DFT results

With r2SCAN+rVV10, we obtain for the reaction C5H13O2Si* + H* → C3H8 + C2H6O2Si* at a full inhibitor layer of trimethoxy(propyl)silane (bound by Si(nPr)(OMe)3 + H* → SiC5H13O2* + CH4O; 2.8 per nm²) on a-SiO2 (4.1 OH/nm²) (1.45 nm² surface unit cell) (remark: one patch of a glass that a learned potential made; the slab has a lower form) a Bader partial charge on the reacting O atom in the transition-state structure of -1.55 e, a Bader partial charge on the reacting H atom in the transition-state structure of 0.39 e, a Bader partial charge on the reacting Si atom in the transition-state structure of 3.25 e and a Bader partial charge on the reacting C atom in the transition-state structure of -0.61 e.

Calculations on the reaction Hf(NMe2)4 → HfC8H24N4(H)* (in which the surface's O-H bond parts, with what it took from the surface in brackets; Hf(NMe2)4 = tetrakis(dimethylamido)hafnium) at a full inhibitor layer of (diethylamino)trimethylsilane (bound by SiMe3(NEt2) + H* → SiC3H9* + C4H11N; 2.5 per nm²), less one molecule per cell, on amorphous HfO2 with 6.7 OH per nm² (1.19 nm² cell) with r2SCAN+rVV10 (remark: one patch of a glass that a learned potential made) yield a Bader partial charge on the reacting O atom in the transition-state structure of -1.32 e, a Bader partial charge on the reacting H atom in the transition-state structure of 0.58 e and a Bader partial charge on the reacting N atom in the transition-state structure of -1.24 e.

With r2SCAN+rVV10, we obtain for the reaction O-[C3H9Si]* + Mo(NtBu)2(NMe2)2 → O-Mo(NtBu)2(NMe2)* + [C3H9Si]NMe2 (Mo(NtBu)2(NMe2)2 = bis(tert-butylimido)bis(dimethylamido)molybdenum) at a full inhibitor layer of (dimethylamino)trimethylsilane (bound by SiMe3(NMe2) + H* → SiC3H9* + C2H7N; 2.7 per nm²), less one molecule per cell, on a-Al2O3 (7.2 OH/nm²) (1.11 nm² surface unit cell) (remark: one patch of a glass that a learned potential made; the slab has a lower form) a Bader partial charge on the reacting O atom in the transition-state structure of -1.49 e, a Bader partial charge on the reacting Si atom in the transition-state structure of 2.97 e, a Bader partial charge on the reacting Mo atom in the transition-state structure of 2.34 e and a Bader partial charge on the reacting N atom in the transition-state structure of -1.39 e.